We ran r2SCAN+rVV10 on ZrC2O6 (P-1) and found that its V/N is 12.7 Å³/atom.

When Mn9FeZnAl4B10 (Amm2) is calculated with r²SCAN, the V/N is 9.6 Å³/atom.

We ran r²SCAN on Ca3Ag4Si3 (Cmcm) and found that its V/N is 20.5 Å³/atom.

When Zr3Si (P42/n) is calculated with r²SCAN, the V/N is 20.6 Å³/atom.